compound	symmetry	method	magnetisation [T]	spin polarisation at Fermi level [%]
GdCuZn2	Cmcm	DFT (r2SCAN)	1.26	17